{"compound": "wurtzite aluminium nitride", "system": "Li_Al-B_Al complex, charge 0, spin 1, about C1 symmetry, nucleus: B with 4 N at 1.61 to 1.66 Å, part of the defect, 1.61 Å from the atom with the most spin", "method": "hybrid DFT (HSE06)", "boron-11 quadrupole coupling constant (QCC) [MHz]": 0.28, "electric field gradient asymmetry parameter": 0.65, "Voronoi atomic spin population ρ [electrons]": -0.013, "atomic s spin population ρ_s (PAW sphere) [electrons]": -0.005, "p-orbital spin population in the atom's PAW sphere [electrons]": -0.014}
{"compound": "SiO2 (amorphous, surface OH: 4.1 nm⁻²)", "system": "band of the O-H stretch of hydrogen-bonded OH bonded to Si (the highest in wavenumber of 3 such; one mode per cell) at the reacting site after the step O-H* + SiMe3(OMe) → O-SiMe2(OMe)* + CH4, simulation cell of 1.5 nm²", "method": "r2SCAN+rVV10", "remark": "one small patch, and a learned potential made the glass; the product may have lower forms", "average bond length for the stretching mode [Å]": 0.979, "axial component of the bond's Cartesian interatomic force constant [eV/Å²]": 41.1, "H···O hydrogen-bond length [Å]": 1.82}
{"compound": "4H-carborundum", "system": "O_i-Si_C complex, C(k) site, total magnetization 1 μ_B (q = +1) and 0 μ_B (q = 0)", "method": "hybrid DFT (HSE06)", "remark": "one charge is never the lowest (negative U)", "ΔQ (+1/0) [amu^½ Å]": 2.21, "largest atomic displacement between the +1 and 0 charge states [Å]": 0.26}
{"compound": "amorphous ternary oxide containing indium and zinc in a mole ratio of 1 to 5", "system": "metal with a share of the trapped electrons at an O vacancy holding one H (charge -1; with two electrons trapped on metals)", "method": "LAK on r2SCAN geometries", "remark": "such values missed their lab check; a learned potential made the glass; most sites may ionize in a larger cell; some sites include a lasting rearrangement of the glass; most sites are probably less stable than at charge +1", "mean abs(C_Q) of ⁶⁷Zn over 13 sites coordinated by 3 O [MHz]": 18.2}
{"compound": "solid Fe(C9H12Br)2 (C9H12Br has SMILES CC(C)(C)[c-]1ccc(Br)c1)", "system": "molecular crystal, sp. gr. P21/c, Z(primitive) = 4", "method": "PBE0-D4//rev-vdW-DF2", "remark": "the same calculation in rev-vdW-DF2 missed its lab check on differences between like compounds", "ΔE_sub (static, no vibrations) [kJ mol⁻¹]": 101.8, "enthalpy of sublimation at 298 K, estimated as the static sublimation energy minus 2RT [kJ mol⁻¹]": 96.8, "DFT-D4 dispersion term in the electronic sublimation energy [kJ mol⁻¹]": 117.5}
{"compound": "SiMe3Cl adsorbed on GaN(10-10), with one OH on each top Ga and one H on each top N", "system": "coverage 1.01 per nm², reacted: split into SiC3H10O (with OH from the surface, unbound) and Cl (on Ga), 1 Si-Cl bond opened", "method": "ωB97M-V//r2SCAN+rVV10", "remark": "not checked against measurements; other products may be lower", "adsorption energy of the reacted state relative to the gas-phase molecule (negative if exothermic) [eV]": -1.33}
{"compound": "bare tetragonal SrTiO3(001), TiO2-ended", "system": "ordered monolayer of the sulfonic acid C18H38O3S (R-SO3H → RSO3* + H*, R = octadecyl, H* on a surface anion), grafting density 4.95 molecules/nm², 3 per simulation cell", "method": "BEEF-vdW on rev-vdW-DF2 geometries", "remark": "this kind of calculation missed its lab check; such changes were mostly too negative", "coating-induced work function change Δφ from the vacuum level shift under flat-band conditions [eV]": -0.31}
{"compound": "reaction Hf(CH3)(NH2)Cp2* → Hf(NH2)Cp2* + CH3* on Hf/N-terminated HfN(100)", "method": "rev-vdW-DF2", "remark": "this method missed its lab check", "reaction barrier measured from the adsorbed reactant [eV]": 0.63}
{"compound": "amorphous ternary oxide containing indium and gallium in a mole ratio of 1 to 5", "system": "O atom (of a hydroxyl; neighbours Ga at 2.19 Å (which has 6 O), In at 2.25 Å (5 O), In at 2.31 Å (6 O); H at 0.971 Å; 0.97 Å from the defect) at interstitial H (charge +1; as a hydroxyl; nearest metals Ga at 2.5 Å, In at 2.6 Å, Ga at 2.6 Å, In at 2.6 Å and Ga at 2.7 Å), convolved with a 1 eV broadening function, energies calibrated on the observed peak of ZnO", "method": "LAK with a full core hole on r2SCAN geometries", "remark": "such values missed their lab check; a learned potential made the glass", "photon energy at which the O K-edge absorption cross section first reaches 0.25 Mb [eV]": 533.36, "O K-edge XAS intensity-weighted average energy (IWAE, 528–548 eV) [eV]": 539.08, "X-ray absorption peak energy E_p (O K edge, 1st of 3 peaks) [eV]": 535.7, "O K-edge XAS peak position (peak 2 of 3) [eV]": 538.8, "O K-edge absorption peak energy (3rd of 3 peaks) [eV]": 542.5}
{"compound": "TiN(001)/a-HfO2/TiN(001) stack", "system": "N atom (bonded to 6 Ti at 2.06 to 2.13 Å; 3.5 Å from the defect's centre; 2.1 Å into the electrode from the electrode's outer plane) at interstitial H (3.2 Å into the electrode from the electrode's outer plane) in a stack", "method": "LAK ΔSCF on r2SCAN geometries", "remark": "atoms' shifts narrowly missed their lab check; one small model of the interface; the stack has a lower, rebuilt form", "Fermi-level-referenced N 1s binding energy (calibrated with one measured line) [eV]": 397.28, "N 1s core-level shift (CLS) referenced to the mean binding energy within the electrode in the absence of the defect [eV]": 0.22}
{"compound": "clean β-Si3N4(0001) surface", "system": "C atom (bonded to O and Mo, and to N of the surface; one of 2 alike) of intact adsorbed Mo(CO)6, surface coverage 0.67 nm⁻²", "method": "HSE06 ΔSCF on r2SCAN+rVV10 geometries", "remark": "its lab check passed, but had no case like this; the surface is metastable, as it has a lower form; at best metastable, as a reacted form is lower; less sure, as electrons probably drifted into a level that the hole pulls down", "C 1s core-level binding energy (CLBE, from the surface's pre-adsorption vacuum level, aligned to one measured peak) [eV]": 292.81}
{"compound": "dissociation of adsorbed CH2CHNH2 into adsorbed CHCHNH2 and H on the Co/Si-terminated CoSi2(110) surface", "method": "rev-vdW-DF2", "C-H bond length in the transition state (breaking bond) [Å]": 1.68, "ν‡ (magnitude of the imaginary frequency, fixed slab) [cm⁻¹]": 769, "net QTAIM charge on the adsorbate in the transition state [e]": -1.45, "zero-point energy correction to the forward activation energy [eV]": -0.15}
{"compound": "hydrogen-doped rutile GeO2 (P42/mnm), 3.12% O-site substitution, 2.2×10²¹ cm⁻³", "system": "periodic neutral impurities, r2SCAN lattice of the undoped host, spin-orbit coupling neglected", "method": "HSE06 on r2SCAN geometries", "remark": "this method missed its lab check; dopant states pin the Fermi level, so the carrier count is an estimate", "free-carrier optical mass for light polarised along c (rigid-band host, equal electron concentration) [mₑ]": 0.355, "m*_opt ⊥ c (undoped host, rigid bands, same n) [mₑ]": 0.450}
{"compound": "the aqueous cleavage of the Ge-O bond of Ge(GeH3)3-OH (a cluster model of germanium) by OH⁻", "system": "3 further explicit waters, etchant at 1 mol/L, associative path", "method": "r2SCAN-D4/SMD//B3LYP-D4", "remark": "this method missed its lab check; the change with temperature is unreliable; rough, as its top isn't a saddle", "log10 of the reaction rate per bond in 1/s from the Eyring equation at 80 °C with 1 M etchant": 5.9}
{"compound": "amorphous ternary oxide containing indium and gallium in a mole ratio of 3 to 1", "system": "O atom (neighbours Ga at 1.98 Å (which has 5 O), Ga at 2.03 Å (5 O), In at 2.22 Å (6 O), In at 2.24 Å (6 O)), pristine structure from quench run 7, 1 eV line broadening, absolute energy scale set by the measured peak of ZnO", "method": "r2SCAN with half a core hole", "remark": "such values missed their lab check; a learned potential made the glass", "photon energy at which the O K-edge absorption cross section first reaches 0.25 Mb [eV]": 531.87, "O K-edge XAS intensity-weighted average energy (IWAE, 528–548 eV) [eV]": 538.81, "X-ray absorption peak energy E_p (O K edge, 1st of 3 peaks) [eV]": 534.0, "O K-edge XAS peak position (peak 2 of 3) [eV]": 536.6, "O K-edge absorption peak energy (3rd of 3 peaks) [eV]": 540.8}
{"compound": "amorphous ternary oxide containing indium and zinc in a mole ratio of 5 to 1", "system": "O atom (bonded to 3 In; 2.99 Å from the defect) at interstitial H (charge -1; as H on metal; nearest metals In at 1.8 Å, In at 2.3 Å, In at 2.4 Å, In at 3.6 Å and In at 3.7 Å)", "method": "DFT (r2SCAN)", "remark": "such values missed their lab check; a learned potential made the glass; usually not the lowest form at this charge; includes a lasting rearrangement of the glass", "¹⁷O NMR quadrupolar coupling parameter C_Q [MHz]": 4.36, "quadrupolar asymmetry parameter η_Q": 0.71}